Crystal; System; Functional; Remark; Intensity-weighted band center in the harmonic approximation [cm^-1]
OH-terminated α-cristobalite SiO2(101) with 4.9 single Si-OH groups per nm²; "band of the bend of OH bonded to Si (mixed with the Si-O stretch of OH bonded to Si; motion of the slab's own bonds; the lower in wavenumber of 2 such; 2 modes per cell) at the reacting site after the step O-SiMe3* + AlCl3 → O-AlCl2* + SiMe3Cl (earlier: SiMe3(NMe2) binds at O-H and loses NMe2 as HNMe2), 1.6 nm² cell"; DFT-PBEsol; "such values missed their lab check in r2SCAN+rVV10; the product may have lower forms"; 866